Computed values

Ca2LaTi2O7 (I4/mmm, #139); r²SCAN+U; Ti–O nearest-neighbor distance 1.90 Å; Ca–O nearest-neighbor distance 2.23 Å; La–O nearest-neighbor distance 2.72 Å
La2YMg3 (P4/mmm); r2SCAN; Y–Mg nearest-neighbor distance 3.30 Å; La–Mg nearest-neighbor distance 3.43 Å
Cs2Pa3PuO12 (R-3m, #166); r2SCAN; Pu–O nearest-neighbor distance 2.00 Å; Pa–O nearest-neighbor distance 2.14 Å; Cs–O nearest-neighbor distance 3.41 Å
La8CoNi2Ru (P2/m, #10); r2SCAN; La–Co nearest-neighbor distance 2.72 Å; La–Ni nearest-neighbor distance 2.77 Å; La–Ru nearest-neighbor distance 2.80 Å